Computed values

| compound | symmetry | system | theory | remark | result |
|---|---|---|---|---|---|
| hexagonal SiC | P6<sub>3</sub>mc | C vacancy in the core of the C-core 90° partial of Shockley type on the basal plane, 4H polytype, Burgers vector 1/3⟨1-100⟩, line along ⟨11-20⟩, glide plane (0001), core structure: glide set, with the double-period reconstruction, one defect per 12.3 Å of line | r2SCAN meta-GGA | not checked against measurements | transition level above the bulk valence band (0/-2, at the core) 2.07 eV; transition level above the bulk valence band (+2/+1, in the bulk) 1.23 eV; transition level above the bulk valence band (+1/0, in the bulk) 1.44 eV; transition level above the bulk valence band (0/-1, in the bulk) 2.24 eV; transition level above the bulk valence band (-1/-2, in the bulk) 2.36 eV |
| rutile TiO<sub>2</sub> | - | hydrogen interstitial defect (H<sub>i</sub>), charge 0, spin 1/2, about C1 symmetry, nucleus: Ti with 6 O at 1.88 to 2.02 Å, 2.83 Å from the atom with the most spin | r2SCAN on HSE06 geometries | hardly checked against measurements for such a metal; the orbital term is left out, and may be large; in a test radical the isotropic part was over 25% off the all-electron value | axial ⁴⁷Ti hyperfine coupling b (A∥ = a + 2b) -2.25 MHz |
| NH3 adsorbed on fluorinated wurtzite ZnO(0001), with 5.6 bridging F per nm² | - | coverage 0.92 per nm², intact | r2SCAN+rVV10 | the slab has an unscreened polarization field; a bond of the surface opens | deformation energy of the surface 0.40 eV; deformation energy of the adsorbate 0.01 eV; interaction energy of the deformed adsorbate and surface -1.80 eV; nonlocal dispersion term of the adsorption energy -0.14 eV; zero-point energy change on adsorption 0.12 eV; highest harmonic wavenumber of the adsorbate 3549 cm-1 |
| α-cristobalite SiO<sub>2</sub>(101) surface with 4.9 Si-CH<sub>3</sub> groups per nm² | - | C atom (in C5H8O2; bonded to 3 H and C; one of 2 alike) of reacted acetylacetone (enol) (turned into C6H11O2 (with CH3 from the slab, on Si)), coverage 0.61 per nm² | r2SCAN on r2SCAN+rVV10 geometries | other products may be lower | Bader charge of C (ground state) -0.01 e; Bader charge of C (with the core hole, counting its charge) -1.13 e; adsorbate's gain of Bader electrons with the core hole (which overstates the charge transfer) 0.24; range of the initial-state C 1s shifts over the like atoms (highest less lowest) 0.25 eV |